Calculations on CaHf2Ir3 (P4/mmm) with r²SCAN yield a shear modulus of 57 GPa. Calculations on the (110) surface plane of WTe3O12 (P-1) with PET-MAD yield an adsorption energy of whole CH4 by a learned potential, which relaxed the structures of -0.44 eV. Calculations on Gd3LuTa12O36 (Cm) with r²SCAN yield a shear modulus of 90 GPa and a Young's modulus of 224 GPa. With HSE, we obtain for maricite-type AgMgVO4 a net magnetic moment of 0.0 μB/atom. Calculations on Ga2Si2O7 (P2_1/c) with r2SCAN0 yield a formation energy of -2.6 eV/atom. Calculations on witherite (barium carbonate) (Pnma) with HSE yield a calculated least direct gap of 6.27 eV. With r²SCAN, we obtain for Bi7Ga16CrS32 (I4) a formation energy of -0.7 eV/atom. With r²SCAN, we obtain for the (110) surface plane of Zr2O (Pbcn) a work function of 2.7 eV. With the study of a defect (r2SCAN+rVV10, along one configuration coordinate), we obtain for arsenic replacing sulfur in α-mercuric sulfide a width of the defect's emission band at half its height, at 300 K of 0.32 eV and a defect's Huang-Rhys factor of 20.7. With r2SCAN+D4, we obtain for AlGeSe3 (P-31m) a bulk modulus of 34 GPa. With r2SCAN+rVV10, we obtain for the (10-11) surface plane of Mg2Ni3Si Laves phase (NSP calculation) a work function of 3.5 eV. Calculations on AgIn (Pnma) with RPBE (remark: on (210)) yield a double layer's capacitance in RPBE of 17.3 μF/cm² and a potential of zero charge in RPBE of -0.81 V. Calculations on the (001) surface plane of Ag2CdSiTe4 (I-42m) with r2SCAN+rVV10 (remark: may be polar) yield a surface energy of 0.9 J/m2. Calculations on BiInTe (Pbam) with r2SCAN+rVV10 yield a bulk modulus of 23 GPa. Calculations on Sr24Hf6O35Te (P1) with r²SCAN yield a bulk modulus of 84 GPa. With r²SCAN, we obtain for Ni2BiS (Pmma) a density of 8.15 g/cm³, an energy above competing phases of 44 meV/atom, a cohesive energy of 3.87 eV/atom and a states at Fermi level of 0.52 per eV per atom. With r²SCAN, we obtain for interstitial Cl in Sc3Zr5N8 (R-3m) a change of the cell's net moment with one Cl atom added of 0.00 μB. Calculations on the (100) surface of CeSiO4 (I41/amd) with r²SCAN yield an ionization energy of 7.3 eV. With r2SCAN+rVV10, we obtain for a neutral missing sulfur atom in ordered CdTe0.2S0.8 (I-4m2) a change of the net moment by a vacancy of 0.00 μB. With r²SCAN, we obtain for CeMg2Rh (Cmcm) a volume of 22 Å³/atom. Calculations on the (114) surface of La3Pd4P4 (Immm) (slab: large) with r²SCAN yield an adsorption energy of H by r2SCAN of -0.66 eV, an adsorption energy of S by r2SCAN of -2.353 eV and an adsorption energy of H less that of S by r2SCAN of 1.69 eV. Calculations on the (001) surface of InSnBi (Pnma) with r2SCAN+rVV10 yield a surface energy of 0.5 J/m2. Calculations on Sc3Mn4Al4 (Immm) with r²SCAN yield a largest atomic moment of 3.59 μB, a magnetisation of 0.00 T, a size of the spin polarisation at Fermi level of 0.00 % and a lead of parallel spins over the best other order of -82 meV per magnetic atom. Calculations on VFe6Ge (P4/mmm) with r²SCAN yield a net magnetic moment of 1.6 μB/atom.